Calculated properties

* clean NiSi(010) (Pnma setting, b the shortest axis), C atom (in C5H5Mg; bonded to H, 2 C and Mg; one of 5 alike) of reacted MgCp2 (split into C5H5Mg (on Ni) and C5H5 (on Ni and Si)), coverage 0.89 × 10¹⁴ cm⁻²: r2SCAN on r2SCAN+rVV10 geometries (remark: the thin slab distorts; the surface is metastable, as it has a lower form; other products may be lower) Bader charge of C (ground state) -0.21 e, range of the initial-state C 1s shifts over the like atoms (highest less lowest) 0.06 eV
* AlN(10-10) with 1 ML NH<sub>2</sub> atop surface Al and 1 ML H atop surface N (one per site), band of the N-H stretch of weakly hydrogen-bonded NH bonded to three Al (one mode per cell) at the reacting site before the step N-H* + MoO2Cl2 → N-MoO2Cl* + HCl, 0.9 nm² surface cell: DFT-PBEsol (remark: not checked against measurements) infrared intensity (per cell, field normal to the surface) 23 km/mol
* reaction Nb(CH3O)5(g) + Si2H6(g) → NbSi2(s) + 5 CO(g) + 21/2 H2(g): rev-vdW-DF2 (remark: this method missed its lab check, putting depositions too far uphill) electronic reaction energy 9.09 eV, reaction free energy with each gas at 1 bar (200 °C) -0.91 eV, reaction free energy with each gas at 1 bar (300 °C) -2.58 eV, reaction free energy with each gas at 1 bar (400 °C) -4.27 eV
* Pd (single atom) / free-standing pristine 1L 1T-PtSe<sub>2</sub>: r2SCAN+rVV10 (remark: not checked against measurements; may not be converged) barrier to pass through the sheet from where it lands 2.35 eV
* surface reaction IrF_ad → Ir_ad + F_ad on O/Ir(211) (O precoverage 11.0 atoms nm⁻²), supercell area of 1.09 nm²: r2SCAN+rVV10//rev-vdW-DF2 (remark: the same calculation in rev-vdW-DF2 missed its lab check on clean surfaces' barriers; the layer rearranges into a higher form than its reference, and a lower one may exist; the barrier may be too high, as the path starts above the reactants' lowest state; the search may have missed a lower arrangement of the layer) activation barrier from the adsorbed reactant 0.44 eV
* silicon (100) surface, 2×1 dimer reconstruction, with one chlorine atom on each dimer atom, reaction GeH4 → GeH3* + H* (opening one of the surface's Si-Si bonds), 10 Pa gas pressure, 1.18 nm² cell: transition-state theory on HSE06-D3(BJ)//r2SCAN+rVV10 (remark: r2SCAN+rVV10 missed its lab check on sticking probabilities; an approximate top, which may be no true saddle) log10 of the rate constant of the reaction from the adsorbed state in s⁻¹ (250 °C) -8.4
* CH<sub>3</sub>C(O)CHC(CH<sub>2</sub>)O adsorbed on the ScSi (010) face terminated by scandium and silicon (c axis shortest, b axis longest): RPBE//rev-vdW-DF2 (remark: the same calculation in rev-vdW-DF2 missed its lab check; the program warned about an electronic state) formation energy (against CH4(g), H2O(g) and H2(g)) 4.04 eV
* 4H-SiC in P6<sub>3</sub>mc, No. 186, V<sub>C</sub>–P<sub>C</sub> complex, 4H structure, net charge +1, on one carbon site having 4 silicon atoms 1.89 Å away and another having 4 between 1.88 and 1.90 Å away: DFT-r2SCAN (remark: such values missed their lab check) initial-state C 1s binding-energy shift from the perfect crystal (mean over 2 atoms 2.7 Å from the defect's centre) 0.33 eV, initial-state C 1s binding-energy shift from the perfect crystal (mean over 2 atoms 2.8 Å from the defect's centre) 0.46 eV, initial-state C 1s binding-energy shift from the perfect crystal (mean over 2 atoms 3.3 Å from the defect's centre) 0.82 eV, initial-state C 1s binding-energy shift from the perfect crystal (one atom 4.0 Å from the defect's centre) 0.31 eV, initial-state C 1s binding-energy shift from the perfect crystal (one atom 4.4 Å from the defect's centre) 0.74 eV, initial-state C 1s binding-energy shift from the perfect crystal (mean over 2 atoms 4.6 Å from the defect's centre) 0.52 eV
* clean Ru(0001) surface, surface Ru atom (bonded to 9 Ru, and to O of the adsorbate; level with the adsorbate-free surface's top heavy atom; one of 2 alike) beside intact adsorbed acetone, coverage 0.99 × 10¹⁴ cm⁻²: r2SCAN ΔSCF on r2SCAN+rVV10 geometries core-level Ru 3d5/2 binding energy (from the Fermi level, calibrated to one measured line) 279.72 eV, core-level Ru 3d5/2 binding-energy shift (relative to the substrate's own line) -0.28 eV, initial-state part of the Ru 3d5/2 shift (relative to the substrate's own line) -0.17 eV, final-state (screening) part of the Ru 3d5/2 shift (relative to the substrate's own line) -0.11 eV
* low-density a-InGaZnO<sub>4</sub> model with ρ = 5.53 g·cm⁻³, In atom (with a share of the trapped electrons; neighbours O at 2.08, 2.09 and 2.13 Å; nearest metal In at 2.81 Å; 4.34 Å from the defect) at interstitial H (charge -1; as a hydroxyl; nearest metals Zn at 2.3 Å, In at 2.5 Å, In at 2.6 Å, In at 3.0 Å and Ga at 3.5 Å): HSE06 ΔSCF on r2SCAN geometries (remark: not checked against measurements; a learned potential made the glass; metals trap two of the electrons, and in HSE06 such forms are almost never as stable as charge +1; includes a lasting rearrangement of the glass; without the cell's charged background, about 0.2 eV higher per unit of positive charge) core-level In 3d binding-energy shift (relative to its element's mean in the defect-free film) -0.68 eV
* lanthanum-doped wurtzite AlN (33.3% of cation sites), relaxed lattice parameters and positions (zero stress), one Al<sub>32</sub>La<sub>16</sub>N<sub>48</sub> SQS, no configurational averaging: DFT (LDA) static permittivity perpendicular to c (at fixed strain) 16.89, static permittivity along c (at fixed strain) 18.40
* Al3Sc in Pm-3m, free-standing 0.78 nm diameter [110] nanowire, 16 atoms per repeat, as Al12Sc4: RPBE on rescaled r2SCAN geometries (remark: functionals differ widely on its moments; its moments gain little, and may vanish with more k-points) density of states at the Fermi level 1.04 states/(eV atom)
* one K atom on free-standing graphene with a divacancy rebuilt as three pentagons and three heptagons: rev-vdW-DF2 on r2SCAN+rVV10 geometries (remark: not checked against measurements) barrier to pass through the sheet from where it lands 11.89 eV
* SiOCH model surface of methylated a-SiO<sub>2</sub> (2.8 Si-CH<sub>3</sub>/nm², 1.4 OH/nm²), reaction O-H* + CoCp2 → O-Co(C5H5)* + CpH (CoCp2 = bis(cyclopentadienyl)cobalt), surface cell area 1.45 nm²: r2SCAN+rVV10 (remark: its electronic state is in doubt; one patch of a glass that a learned potential made; the slab may have a lower form) length of the new Co-O bond in the product 1.80 Å
* hexafluorobutadiene adsorbed on bare C54-TiSi2(001), coverage 0.64 per nm², reacted: split into C4F3 (on Si and Ti) and 3 × F (on Ti), 3 C-F bonds opened: rev-vdW-DF2 (remark: not checked against measurements; the thin slab distorts; the surface is metastable, as it has a lower form; other products may be lower) reactive adsorption energy from the gas (negative if exothermic) -8.37 eV
* gas-phase dissociative electron attachment e⁻ + SnMe3(SiCl3) → SnMe3 + SiCl3⁻: r2SCAN-D4//ωB97X-D3(BJ) (remark: not checked against measurements) thermochemical threshold energy at 0 K 0.08 eV
* Y2Rh3Ge in R-3m, r2SCAN structure: r2SCAN with spin–orbit coupling + Boltzmann transport with a constant mean free path (remark: the same calculation in r2SCAN missed its lab check; so anisotropic that a polycrystal's value can lie far from the mean) ordinary weak-field Hall coefficient at 295 K (negative if electron-like) (field along a) -1.51 ×10⁻¹⁰ m³/C, ordinary weak-field Hall coefficient at 295 K (negative if electron-like) (field along c) 3.00 ×10⁻¹⁰ m³/C, ordinary weak-field Hall coefficient at 295 K (negative if electron-like) (averaged over directions) -0.011 ×10⁻¹⁰ m³/C
* clean Mo(110) surface, C atom (bonded to 3 H and C) of intact adsorbed acetylacetone (enol), coverage 0.89 × 10¹⁴ cm⁻²: PBEsol ΔSCF on r2SCAN+rVV10 geometries (remark: its lab check passed, but had no case like this) core-level C 1s binding energy (from the Fermi level, calibrated to one measured line) 284.99 eV
* interstitial N at the Σ7 (321)[-111] symmetric tilt grain boundary in CsCl-type RuAl, one solute atom per 1.00 nm²: DFT-r2SCAN (remark: not checked against measurements; the host has moments that may be an artifact) Rice-Wang change in the work of separation per solute atom (negative if embrittling) (solute at its most stable site on either fracture surface) -0.77 eV, change in the work of separation per area (solute at its most stable site on either fracture surface) -0.12 J/m², free-surface segregation energy from an interstitial site in bulk RuAl (negative if bound) (solute at its most stable site on either fracture surface) -1.47 eV
* borophosphosilicate glass with three B and two P to 14 Si (modelled as Si28B6P4O75), reaction P-O + HF → P-F + H-O of one molecule with one P-O bond, at one 1.56 Å bond picked as typical, with the attacked P bonded to 4 O, and the leaving O to 1 P and 1 Si at an angle of 151° to the bond: r2SCAN+rVV10 (remark: the glass is a bond-switching model) zero-point correction to the energy of the molecule beside the bond before it reacts (relative to the free gas and the empty glass) 0.07 eV, zero-point correction to the reaction energy (from the free gas and the empty glass) 0.11 eV
* F-terminated β-Ga<sub>2</sub>O<sub>3</sub>(010) (11.6 F/nm²), reaction Ga* + 3 F* + 2 Hacac(g) → Ga vacancy + GaF(acac)2(g) + 2 HF(g) at a top Ga atom (originally bonded to 3 F and 2 O), 1.37 nm² supercell: ωB97M-V//r2SCAN+rVV10 (remark: r2SCAN+rVV10 missed its lab check on which materials etch; the surface is metastable, as it has a lower form) overall reaction energy per atom removed 3.72 eV
* a-HfO<sub>2</sub> with an OH site density of 6.7 sites/nm², reaction HfCl4 → HfCl3* + Cl* at a full inhibitor layer of bis(dimethylamino)dimethylsilane (bound by SiMe2(NMe2)2 + H* → SiC4H12N* + C2H7N; 1.7 per nm²), 10 Pa gas pressure, 1.19 nm² cell: transition-state theory on ωB97M-V//r2SCAN+rVV10 (remark: not checked against measurements; includes a rearrangement of the surface; one patch of a glass that a learned potential made; the product can fall back, so it assumes a further step that takes 1 s; with estimated vibrations) log10 of the net rate per site in s⁻¹, ignoring competing reactions (150 °C) -11.7, log10 of the net rate per site in s⁻¹, ignoring competing reactions (250 °C) -9.2, log10 of the net rate per site in s⁻¹, ignoring competing reactions (350 °C) -7.6
* H atom transfer from adsorbed CHCHCHCHCH to the Si-terminated NiSi<sub>2</sub>(111) surface, leaving CHCHCCHCH*: harmonic transition-state theory on RPBE//rev-vdW-DF2 log10 of the forward rate constant in s⁻¹ (200 °C) 2.7, log10 of the forward rate constant in s⁻¹ (300 °C) 4.5, log10 of the forward rate constant in s⁻¹ (400 °C) 5.8, log10 of the backward rate constant in s⁻¹ (300 °C, per site at unit coverages) 3.1
* an extra Cu atom in phosphosilicate glass with one P to eight Si, charge -1, Fermi level at mid-gap, mean over cells' lowest sites: r2SCAN+rVV10 on r2SCAN geometries (remark: not checked against measurements; the glass is a bond-switching model) solution energy (against bulk Cu) 2.78 eV, solution energy (against a free Cu atom) -1.35 eV